compound, symmetry, functional, enthalpy of formation [eV/atom]
HfAgZn2, Fm-3m, rSCAN, -0.08